DFT results

[DFT (r2SCAN)] Ag5Ba6Sn in Immm, no. 71: reflectance (450 nm) = 47 %, reflectance (550 nm) = 36 %, reflectance (633 nm) = 33 %, reflectance (650 nm) = 35 %
[r²SCAN+rVV10] La3BiNTe in P21/m: states at the Fermi level per eV per atom of its element (La 5d) = 0.70, states at the Fermi level per eV per atom of its element (La 4f) = 0.076, states at the Fermi level per eV per atom of its element (Bi 6s) = 0.004, states at the Fermi level per eV per atom of its element (Bi 6p) = 0.087, states at the Fermi level per eV per atom of its element (N 2p) = 0.072, states at the Fermi level per eV per atom of its element (Te 5s) = 0.006